Task: estimate the LC-ωPBE-D3(BJ)/SMD//B3LYP-D4 result for the aqueous Si-Si bond oxidation reaction SiH<sub>2</sub>(OH)-SiH(SiH<sub>3</sub>)<sub>2</sub> + H<sub>2</sub>O<sub>2</sub> (cluster model of silicon) (stepwise oxidative pathway, 1 M etchant, 3 added explicit waters) (remark: this method missed its lab check; in ωB97M-V/SMD it lies below a neighboring minimum, so is no barrier from that side).
Answer: G(TS1) − G(separated reactants) for Si–O bond formation with H transfer at 25 °C 71.5 kJ mol⁻¹

Task: estimate the r2SCAN+rVV10 result for polar orthorhombic (Pca21) ZrO<sub>2</sub> with Y on 6.25% of the cation sites and compensating vacancies on 1.56% of the O sites ((111) film, -1% biaxial strain, Zr<sub>30</sub>Y<sub>2</sub>O<sub>63</sub> SQS cell, homogeneous polarization switching via Pbcm with O crossing the cation planes) (remark: not checked against measurements).
Answer: activation barrier for ferroelectric switching 127.8 meV per formula unit, reaction energy of polarization switching, E<sub>final</sub> − E<sub>initial</sub>, without dopant rearrangement 5.0 meV per formula unit, spontaneous polarization P<sub>s</sub> (half the switched charge along c) 65.8 μC/cm² and OOP spontaneous polarization 38.8 μC/cm²

Task: estimate the optB88-vdW on rev-vdW-DF2 geometries result for an ordered monolayer of the carboxylic acid C13H26O2 (R-COOH → RCOO* + H*, R = dodecyl, H* on a surface anion) on clean monoclinic ZrO<sub>2</sub>(-111) (remark: not checked against measurements; a small difference, which magnifies errors).
Answer: reaction energy per additional molecule as coverage goes from 2.25 to 4.51 nm⁻² (negative if favourable) -3.0 eV

Task: estimate the binary-encounter-Bethe (BEB) theory on Hartree-Fock orbitals with an ωB97M-V threshold result for gaseous Ru(allyl)2(cod) (name: bis(allyl)(1,5-cyclooctadiene)ruthenium) (remark: not checked against measurements; Hartree-Fock's electronic state may differ from DFT's).
Answer: maximum of the total ionization cross section σ<sub>ion</sub>(E) for electron collisions 39.8 Å² and E(σ<sub>max</sub>) for electron-impact ionization 74 eV

Q: What does hybrid DFT (HSE06) give for Sn<sub>4</sub>P<sub>3</sub> (space group #166) (r2SCAN-relaxed structure)?
A: The ballistic conductance per unit area across the (0001) plane is 0.258 ×10¹⁵ S/m², the ballistic conductance per unit area across the (10-10) plane is 0.387 ×10¹⁵ S/m², the ballistic conductance per unit area across the (11-20) plane is 0.399 ×10¹⁵ S/m² and the ballistic conductance per unit area across the (10-11) plane is 0.385 ×10¹⁵ S/m².

Q: What does HSE06 on r2SCAN geometries give for an O atom (bonded to 2 Ga and 1 Zn; to 2 Ga and 2 Zn without the defect; 3.83 Å from the defect) at interstitial H (charge -1; as a hydroxyl; nearest metals Ga at 2.2 Å, Ga at 2.4 Å, Zn at 2.4 Å, Zn at 2.6 Å and Zn at 2.7 Å) in a-Ga-Zn-O (cation ratio Ga:Zn = 1:1) (remark: such values missed their lab check; a learned potential made the glass; metals trap two of the electrons, and in HSE06 such forms are almost never as stable as charge +1; includes a lasting rearrangement of the glass)?
A: The ¹⁷O quadrupole coupling constant (C_Q) is -3.88 MHz.

Task: estimate the PBEsol on HSE06 geometries result for the hydrogen–fluorine complex (H<sub>i</sub>–F<sub>O</sub>) in alpha-Al<sub>2</sub>O<sub>3</sub> (charge +1, spin 1/2, about C1 symmetry, nucleus: Al with 5 O at 1.86 to 1.95 Å, 1 H at 1.93 Å and 1 F at 2.03 Å, 1.93 Å from the atom with the most spin) (remark: this charge is never the stable one).
Answer: ²⁷Al quadrupolar coupling constant 6.73 MHz and net unpaired spin inside the atomic Voronoi polyhedron 0.012 electrons

Q: What does ωB97X-D3(BJ) give for the pre-reaction complex of the gas-phase ligand exchange PtCl2(CO)2 + SiH3N(CH3)2 → Pt(N(CH3)2)Cl(CO)2 + SiH3Cl (singlet spin state)?
A: The Si-Cl internuclear distance for the bond formed in going from reactants to products is 4.43 Å and the MBO(Si–Cl) for the bond formed during the reaction is 0.00.

Q: What does r2SCAN+rVV10 give for a 3-atom Co nanocluster on Ru(0001) with O occupying 25% of the hcp hollows in a (2×2) superstructure (minimum-energy piled-up or vertical arrangement) (remark: the slab's magnetism may be an artefact)?
A: The smallest Co-Co separation within the cluster is 2.26 Å, the minimum distance to surface O atoms is 1.97 Å, the total Bader charge of the cluster is 0.76 e, the cluster net spin magnetic moment from Hirshfeld analysis is 6.5 Bohr magnetons and the cluster–substrate binding energy excluding the relaxation of the detached cluster (positive = bound) is 5.90 eV.

Task: estimate the r2SCAN with HSE06 band edges result for iron incorporated on the aluminum sublattice in AlN (remark: such peaks were too low in GaN; this method missed its lab check on levels).
Answer: E<sub>em</sub> (radiative h⁺ capture, initial charge -1) 3.10 eV

Q: What does RPBE//rev-vdW-DF2 give for the elementary step SiHI<sub>3</sub>* + * → SiHI<sub>2</sub>* + I* on NiSi<sub>2</sub>(111) with Si termination (remark: not checked against measurements)?
A: The ΔE<sub>rxn</sub> (species adsorbed separately) is -1.10 eV.

Q: What does RPBE//r2SCAN+rVV10 give for the reaction HCl(g) → Cl(surface) + 1/2 H2(g) on Cu(111) surface carrying 1.5 adsorbed chlorine atoms per nm², with no termination before adsorption (lateral cell area of 0.66 nm²) (remark: r2SCAN+rVV10 missed its lab check)?
A: The mean reaction energy between zero coverage and this coverage is -0.55 eV.

Task: estimate the ωB97M-V//PBE0-D3(BJ) result for the gas-phase reaction Ni(dmap)2 + H2 → NiH(dmap) + Hdmap (dmap: 1-dimethylamino-2-propoxo) (remark: not checked against measurements; unsure, as CCSD(T) disagrees; a ground state's spin is unsure).
Answer: enthalpy change of the reaction at 298 K 154.6 kJ mol⁻¹, ΔG<sub>rxn</sub> at 298 K and 1 bar 118 kJ mol⁻¹, ΔG<sub>rxn</sub> at 500 K and 1 bar 93 kJ mol⁻¹ and ΔG<sub>rxn</sub> at 700 K and 1 bar 69 kJ mol⁻¹

Q: What does optB88-vdW//rev-vdW-DF2 give for CH<sub>2</sub>C(O)CC(C)O* on Mo(321) (remark: the same calculation in rev-vdW-DF2 missed its lab check)?
A: The formation energy w.r.t. CH<sub>4</sub>(g) + H<sub>2</sub>O(g) + H<sub>2</sub>(g) is 3.48 eV.

Q: What does r2SCAN+rVV10//rev-vdW-DF2 give for the reaction Co(acac)3(g) + 2 SiH4(g) → CoSi2(s) + 6 C2H4(g) + 3 CO2(g) + 5/2 H2(g) (acac: acetylacetonate) (remark: this method missed its lab check, putting depositions too far uphill)?
A: The ΔE<sub>rxn</sub> (electronic) is 3.36 eV, the free energy change of the reaction at 200 °C, 1 bar of each gas is -3.06 eV, the free energy change of the reaction at 300 °C, 1 bar of each gas is -4.31 eV and the free energy change of the reaction at 400 °C, 1 bar of each gas is -5.55 eV.

Q: What does HISS give for O interstitial in 5:1:3 (In:Ga:Zn) amorphous In-Ga-Zn oxide (at a site where it rests at charge 0 as a peroxide ion, with O bonded to Zn at 2.02 Å, Zn at 2.10 Å, In at 2.23 Å, and O bonded to Zn at 2.00 Å, In at 2.31 Å) (remark: a learned potential made the glass; not checked against measurements, and a related check on crystals missed; a single hole may be bound too weakly; one site in one model)?
A: The correlation energy U including structural relaxation is -0.44 eV.

Task: estimate the r2SCAN-D4/SMD//B3LYP-D4 with 12 explicit outer waters result for the reaction [Fe(H<sub>2</sub>O)<sub>6</sub>]³⁺ + C<sub>2</sub>H<sub>4</sub>NO<sub>2</sub>⁻ ⇌ [Fe(C<sub>2</sub>H<sub>5</sub>NO<sub>2</sub>)(OH)(H<sub>2</sub>O)<sub>4</sub>]²⁺ + H<sub>2</sub>O in aqueous solution (ligand, in any protonation state: glycinate) (remark: the same calculation in ωB97M-V/SMD missed its lab check; the method's mean absolute error on like measurements is 1.9 log units).
Answer: lg K for complex formation at 25 °C 10.1

Q: What does optB88-vdW//rev-vdW-DF2 give for the reaction Ir(EtCp)(chd)* → Ir(cyclo[C(CHCH3)CHCHCHCH])(chd)* + H* on Ir(111) precovered with 7.4 O per nm² (1.61 nm² cell, chd: 1,3-cyclohexadiene) (remark: the same calculation in rev-vdW-DF2 missed its lab check on clean surfaces' barriers; the barrier may be too high, as the path starts above the reactants' lowest state; any barrier to entering the layer is left out)?
A: The saddle-point energy with respect to the gaseous reactant is -0.26 eV.

Task: estimate the r2SCAN+rVV10 result for a surface O atom (bonded to Hf, and to Si of the adsorbate; accepting an H bond from O; 1.1 Å below the adsorbate-free surface's top heavy atom) beside reacted Si2Cl6 (split into Cl5Si2 (on O) and Cl (with no bond to the surface)) on amorphous HfO<sub>2</sub> with 6.7 OH groups/nm² (adsorbed at an areal density of 0.84/nm²) (remark: one small patch, and a learned potential made the glass; other products may be lower).
Answer: d_O-Hf 2.09 Å, length of the O-Si bond to the adsorbed species 1.60 Å and r(H···A) as hydrogen-bond acceptor from O–H 1.68 Å

Q: What does r2SCAN+rVV10 give for the reaction SiCl4(g) + H* → SiCl3* + HCl(g) (exchange with a surface group; the two bonds swap partners) at a surface Ge atom on H-covered Ge(111) (1.25 nm² cell)?
A: The d(Si–Ge) at the TS (bond formed) is 2.98 Å, the d(Cl–H) at the TS (bond formed) is 1.80 Å, the d(Si–Cl) at the TS (bond cleaved) is 2.86 Å, the d(Ge–H) at the TS (bond cleaved) is 1.94 Å and the lower bound on ν<sub>imag</sub> at the transition state is 713 cm⁻¹.

Task: estimate the DFT (r2SCAN) result for a Ga atom (with a share of the trapped electrons; neighbours O at 1.86, 1.89 and 1.90 Å; nearest metal In at 2.69 Å; 1.5 Å from the defect) at an O vacancy (charge 0; the missing O was bonded to 1 In, 1 Ga and 1 Zn; nearest metals Ga at 1.5 Å, In at 1.7 Å, Zn at 2.3 Å, In at 3.2 Å and Zn at 3.4 Å) in amorphous In-Ga-Zn oxide (In:Ga:Zn = 4:2:3) (remark: such values missed their lab check; a learned potential made the glass; the sign means little, as η is near 1).
Answer: ⁷¹Ga QCC (C_Q) 12.3 MHz and EFG asymmetry parameter η 0.98

Q: What does HSE06 (relaxed in HSE06) give for the nitrogen-on-oxygen substitutional defect in amorphous indium-gallium-zinc oxide (In:Ga:Zn molar ratio of 1:1:2) (at an O site with original Zn–O bonds of 1.97 and 2.07 Å and In–O bonds of 2.13 and 2.29 Å) (remark: a learned potential made the glass; not checked against measurements, and a related check on crystals missed; one site in one model)?
A: The charge-state transition level (+1/0) under the CBM is 1.14 eV, the charge-state transition level (0/−1) under the CBM is 1.04 eV, the charge-state transition level (+1/−1) referenced to the VBM is 1.38 eV, the charge-state transition level (+1/0) referenced to the VBM is 1.33 eV and the charge-state transition level (0/−1) referenced to the VBM is 1.42 eV.

Q: What does r2SCAN + SOC + Boltzmann transport with a constant relaxation time give for InP<sub>3</sub> (space group #166) (r2SCAN-relaxed structure) (remark: the same calculation in r2SCAN missed its lab check on Hall coefficients for a constant mean free path; the mean Hall coefficient's sign depends on the scattering that is assumed)?
A: The ordinary low-field Hall coefficient R<sub>H</sub> for B ∥ a at 295 K (negative for electrons) is -72.3 ×10⁻¹⁰ m³/C, the low-field ordinary Hall coeff. (295 K, B ∥ c, n-type negative) is -66.1 ×10⁻¹⁰ m³/C and the low-field ordinary Hall constant at 295 K, averaged over field directions (positive if hole-like) is -70.2 ×10⁻¹⁰ m³/C.

Task: estimate the optB88-vdW result for atomic F adsorbed on bare C54-TiSi2(001) (areal density of adsorbates: 0.64 nm⁻²) (remark: the thin slab distorts; the surface is metastable, as it has a lower form).
Answer: closest bonding distance of adsorbate F to surface Ti 1.82 Å

Q: What does rev-vdW-DF2//r2SCAN+rVV10 give for a rearranged form of fluorinated β-Ga2O3(010), with terminal F and bridging F, after adsorbing 0.7 HF per nm² (1.37 nm² cell) (remark: a rebuilt layer, which a real surface needn't reach)?
A: The change in the vacuum level from the unmodified surface, with potentials aligned deep in the slab is -0.07 eV.

Q: What does LAK on r2SCAN geometries give for an In atom (bonded to 5 O; 2.79 Å from the defect) at interstitial H (charge +1; as a hydroxyl; nearest metals Zn at 2.5 Å, In at 2.5 Å, Zn at 2.8 Å, In at 2.8 Å and Zn at 2.8 Å) in non-crystalline In–Ga–Zn oxide with [In]:[Ga]:[Zn] = 1:3:6 (remark: such values missed their lab check, which had only other elements; a learned potential made the glass)?
A: The ¹¹⁵In quadrupolar coupling constant C_Q is 134 MHz.

Task: estimate the r2SCAN+rVV10 result for wurtzite-structure GaN containing 8.33 at.% calcium and 8.33 at.% titanium relative to total cations (stress-free, single Ga<sub>40</sub>Ca<sub>4</sub>Ti<sub>4</sub>N<sub>48</sub> special quasirandom structure, lowest-barrier path found without constraints for polarization reversal in 48 formula units).
Answer: volume per cation at the transition state 24.13 Å³, (c/a)_TS 1.620 and calculated bandgap (at the transition state) 2.0 eV

Q: What does PBE0-D3(BJ)/SMD//B3LYP-D4 give for the aqueous cleavage of the Si-N bond of Si(OH)3-NHSiH3 (a cluster model of silicon nitride) by water (helped by H3PO4) (3 further explicit waters, etchant at 1 mol/L, associative path) (remark: this method missed its lab check)?
A: The Gibbs free energy of association of the separated reactants into the reactant complex at 25 °C is 12.5 kJ mol⁻¹, the free energy of the Si–O bond-forming transition state TS1 relative to the isolated reactants at 25 °C is 40.6 kJ mol⁻¹, the Gibbs energy change from the separated reactants to the first intermediate (adduct) at 25 °C is 26.4 kJ mol⁻¹, the ΔG(separated reactants → adduct Int2) at 25 °C is 23.2 kJ mol⁻¹, the relative Gibbs energy of TS3 (Si-N scission, 25 °C, separated reactants = 0) is 32.2 kJ mol⁻¹ and the G(product complex) − G(separated reactants) at 25 °C is -26.2 kJ mol⁻¹.

Q: What does r2SCAN ΔSCF give for an In atom (neighbours O at 2.17, 2.20, 2.21, 2.28 and 2.32 Å; H at 1.79 Å; nearest metal Zn at 2.93 Å; 1.79 Å from the defect) at interstitial H (charge -1; as H on metal; nearest metals In at 1.8 Å, Zn at 2.0 Å, In at 2.8 Å, In at 2.9 Å and Ga at 2.9 Å) in non-crystalline In–Ga–Zn oxide with [In]:[Ga]:[Zn] = 2:1:1 (remark: not checked against measurements; a learned potential made the glass; usually not the lowest form at this charge; without the cell's charged background, about 0.2 eV higher per unit of positive charge)?
A: The In 3d core-level shift (CLS) from the mean In binding energy in the pristine film is -0.14 eV.

Task: estimate the optB86b-vdW result for a parallel bilayer of MoS2 sliding from AbA BcB to AbA CaC stacking (at +1% biaxial strain, sites lettered from the bottom, anions in capitals) (remark: the same calculation in r2SCAN+rVV10 missed its lab check; sensitive to the choice of valence shells).
Answer: shear domain wall thickness in the FK model 3.78 nm

Q: What does HSE06 on r2SCAN geometries give for an O atom (neighbours Ga at 1.82 Å (which has 3 O), Ga at 1.93 Å (4 O), Zn at 2.11 Å (4 O); 1.92 Å from the defect) at an O vacancy (charge +1; the missing O was bonded to 3 Ga; nearest metals Ga at 1.7 Å, Ga at 1.8 Å, Ga at 1.9 Å, Zn at 3.5 Å and Zn at 3.5 Å) in non-crystalline In–Ga–Zn oxide with [In]:[Ga]:[Zn] = 1:3:2 (remark: not checked against measurements; a learned potential made the glass; this form is never the stable one in HSE06)?
A: The ¹⁷O isotropic hyperfine coupling constant is -58.8 MHz, the ¹⁷O hyperfine tensor eigenvalue closest to zero is -42.2 MHz, the oxygen-17 principal hyperfine parameter A of intermediate magnitude is -43.1 MHz and the principal value of A(¹⁷O) with the largest magnitude is -91.0 MHz.

Task: estimate the r2SCAN+rVV10 result for one H2 molecule in hydrogenated amorphous silicon carbonitride (SiCN:H) with 21% H (modelled as Si46N32C26H28) (at one cell's bottleneck, in a ring of 6 Si, 4 C and 2 N atoms, centred 1.34 Å from the nearest atom of the undisturbed glass, closest contact H to H 1.66 Å) (remark: the glass is a bond-switching model; for the intact gas, which may also react with the glass).
Answer: distance covered in the barrier-crossing hop 2.4 Å, Δr<sub>max</sub> of the glass atoms (initial to final state of the jump) 0.9 Å, energy barrier for that single jump from its higher-energy side at coarser settings 0.26 eV and saddle-point energy of that single hop relative to its lower-energy endpoint (lower-precision settings) 0.69 eV